At the the study of adsorption in HSE06 (starting from r2SCAN+rVV10's structures) level, the (114) surface of CuIn3Sb2Te2 [P-4m2] shows an Ead of O using HSE06 of 1.31 eV, an Ead of S using HSE06 of 0.15 eV and an oxygen adsorption energy minus sulfur adsorption energy with the HSE06 hybrid functional of 1.152 eV.
At the HSE level, CuAu-ordered GaAlAs₂ shows a calculated Eg (direct) of 1.88 eV, a calculated energy gap including spin-orbit interaction of 1.71 eV, a density ρ of 4.46 g/cm3 and an energy above the lowest-energy combination of other phases of 4 meV atom⁻¹.